We ran PBEsol on rhombohedral Zr₆RbO₁₂ (R3̄) and found that its bulk modulus is 116 GPa.

We ran r2SCAN on orthorhombic GaCu₆Ge (Pmm2) and found that its elastic shear modulus is 54 GPa and its elastic modulus (E) is 145 GPa.